Computed values

Formula & Symmetry & Case & Functional & Remark & Result \\
\hline
CoAl & P2$_{1}$3, cubic & biaxially strained by +3% in the (111) plane & GGA-PBEsol & doubtful & elastic strain energy 18.89 meV/atom \\
In2Ga2Sb3P & R3m & +1.5% uniaxial strain along [11-20] & PBE0 & doubtful: it includes the strain energy of another functional's geometry & elastic strain energy 3.132 meV/atom \\
Nb2CN & P4/mmm & +1% biaxial strain in the (001) plane, other dimensions held & PET-OMAD-S (machine-learned potential) & - & elastic strain energy 4.677 meV/atom; average in-plane normal stress (+ tensile, − compressive) 6.576 GPa \\
WMoGeSi3 & Cm & +1.5% uniaxial strain along [100] & PET-OMat-S (machine-learned potential) & - & elastic strain energy 3.534 meV/atom; uniaxial normal stress (compression negative) 5.307 GPa \\